Simulation summary

When Si replacing C at the Si-core 90-degree Shockley partial dislocation in the basal plane of hexagonal C1 Si1 [P6₃mc] (4H polytype, Burgers vector 1/3⟨1-100⟩, line along ⟨11-20⟩, glide plane (0001), core structure: glide set, with the single-period reconstruction, one defect per 12.3 Å of line) is calculated with r²SCAN (remark: not checked against measurements), the transition level above the bulk valence band (+2/+1, at the core) is 0.64 eV, the transition level above the bulk valence band (+1/0, at the core) is 0.78 eV and the transition level above the bulk valence band (+1/0, in the bulk) is 0.07 eV.